First-principles data

uncovered monoclinic HfO2 (-111), reaction Hf* + 2 B(CH3)3(g) → [2 B in Hf's place, with 2 CH3 adsorbed]* + Hf(CH3)4(g) at a top Hf atom (originally bonded to 6 O), surface unit cell of 1.31 nm² / r2SCAN+rVV10 (remark: not checked against measurements) / reaction energy of the conversion: 3.52 eV
clean wurtzite ZnO(10-10) surface, reaction Zn* + BCl3(g) → [1 B in Zn's place, with 1 Cl adsorbed]* + ZnCl2(g) at a top Zn atom (originally bonded to 3 O), surface unit cell of 1.34 nm² / RPBE//r2SCAN+rVV10 (remark: not checked against measurements) / reaction energy of the conversion: -3.17 eV
bare anatase TiO2(101), reaction Ti* + HfCl4(g) → [1 Hf in Ti's place]* + TiCl4(g) at a top Ti atom (originally bonded to 5 O), 1.55 nm² cell / rev-vdW-DF2//r2SCAN+rVV10 (remark: not checked against measurements) / reaction energy of the conversion: 0.11 eV
bare CaO(100) surface, reaction Ca* + AlCl3(g) → [1 Al in Ca's place, with 1 Cl adsorbed]* + CaCl2(g) at a top Ca atom (originally bonded to 5 O), surface unit cell of 1.37 nm² / HSE06-D3(BJ)//r2SCAN+rVV10 (remark: not checked against measurements) / reaction energy of the conversion: -1.14 eV
clean In2O3(111) slab with the bixbyite structure, reaction In* + ZrCl4(g) → [1 Zr in In's place, with 1 Cl adsorbed]* + InCl3(g) at a top In atom (originally bonded to 5 O), surface unit cell of 1.78 nm² / r2SCAN+rVV10 (remark: not checked against measurements) / reaction energy of the conversion: -2.03 eV
bare amorphous Al2O3, reaction Al* + BF3(g) → [1 B in Al's place]* + AlF3(g) at a top Al atom (originally bonded to 3 O), 1.11 nm² cell / RPBE//r2SCAN+rVV10 (remark: not checked against measurements; one patch of a glass that a learned potential made) / reaction energy of the conversion: -0.50 eV
bare MgO(100) surface, reaction Mg* + BF3(g) → [1 B in Mg's place, with 1 F adsorbed]* + MgF2(g) at a top Mg atom (originally bonded to 5 O), surface unit cell of 1.41 nm² / HSE06-D3(BJ)//r2SCAN+rVV10 (remark: not checked against measurements) / reaction energy of the conversion: 3.32 eV
clean SnO2(110) (rutile), reaction Sn* + WCl6(g) → [1 W in Sn's place, with 2 Cl adsorbed]* + SnCl4(g) at a top Sn atom (originally bonded to 5 O), surface unit cell of 1.29 nm² / r2SCAN+rVV10 (remark: not checked against measurements; sensitive to the slab's thickness) / reaction energy of the conversion: -3.14 eV